Computed values

GeCl4 adsorbed on the clean NiSi(010) surface, indexed in the Pnma setting with b shortest, coverage 0.89 per nm², reacted: split into GeCl3 (on Ni and Si) and Cl (on Si), 1 Ge-Cl bond opened; r2SCAN+rVV10 (remark: not checked against measurements; the thin slab distorts; the surface is metastable, as it has a lower form; other products may be lower); reactive chemisorption energy, gas-phase reference (negative = exothermic) -3.54 eV